Cs2SnBrCl3I2 (Fmm2) (+2% biaxial strain in the (100) plane) was studied in r2SCAN meta-GGA, where its longest Cs bond length in the first coordination shell equals 4.111 Å and its lattice strain perpendicular to the (100) planes equals -2.676 %.

Cs4Cu3Ag (Pmm2) (+1% biaxial strain in the (001) plane) was studied in r2SCAN meta-GGA, where its longest Cs bond length in the first coordination shell equals 3.955 Å and its lattice strain perpendicular to the (001) planes equals -1.309 %.

Cs$_{2}$Cu$_{2}$Cl$_{2}$IBr (#38) (uniaxial [001] strain of +3%) was studied in HSE06 hybrid DFT, where its longest Cs bond length in the first coordination shell equals 3.521 Å and its mean transverse strain ε$_{trans}$ equals -0.964 %.

Within r2SCAN meta-GGA, CsRbLi$_{2}$I$_{4}$ (#44) ((100) biaxial strain, ε = -1%) is found to have a longest Cs bond length in the first coordination shell of 4.773 Å and a lattice strain perpendicular to the (100) planes of 0.767 %.

CsRb$_{2}$MgBr$_{5}$ (#71) ((100) biaxial strain, ε = +1.5%) was studied in r2SCAN meta-GGA, where its longest Cs bond length in the first coordination shell equals 4.030 Å and its lattice strain perpendicular to the (100) planes equals -0.781 %.

Within HSE06 hybrid DFT, gamma-CsPbI3 (Pnma) (-2.4% uniaxial strain along [100]) is found to have a longest Cs bond length in the first coordination shell of 4.268 Å.

Cs$_{2}$Al$_{2}$P$_{2}$S (#12) ((001) biaxial strain, ε = +1%) was studied in HSE06 hybrid DFT, where its longest Cs bond length in the first coordination shell equals 3.379 Å and its lattice strain perpendicular to the (001) planes equals -0.659 %.

Cs$_{2}$Bi$_{2}$O$_{5}$ (#1) was studied in DFT (PBEsol), where its longest Cs bond length in the first coordination shell equals 3.569 Å.

Within r2SCAN meta-GGA, Cs2PtCl2Br2 (Pmm2) is found to have a longest Cs bond length in the first coordination shell of 3.706 Å.

Cs$_{2}$CdS$_{2}$ (#72) was studied in r2SCAN meta-GGA, where its longest Cs bond length in the first coordination shell equals 4.155 Å.

Cs$_{4}$AuCuAs$_{2}$ (#12) (pressure: 4 GPa) was studied in r2SCAN meta-GGA, where its longest Cs bond length in the first coordination shell equals 4.136 Å and its volumetric strain equals -14.16 %.

Within HSE06 hybrid DFT, Cs$_{2}$AuCl (#63) ((001) biaxial strain, ε = +1.2%) is found to have a longest Cs bond length in the first coordination shell of 3.692 Å and a lattice strain perpendicular to the (001) planes of -1.014 %.

Within r2SCAN meta-GGA, CsRbNa$_{2}$Ti$_{2}$O$_{6}$ (#38) (uniaxial [100] strain of +1.2%) is found to have a longest Cs bond length in the first coordination shell of 3.710 Å and a mean transverse strain ε$_{trans}$ of -0.289 %.

Within r2SCAN meta-GGA, CsCoS$_{2}$ (#71) (uniaxial [001] strain of -3.6%) is found to have a longest Cs bond length in the first coordination shell of 4.350 Å and a mean transverse strain ε$_{trans}$ of 0.669 %.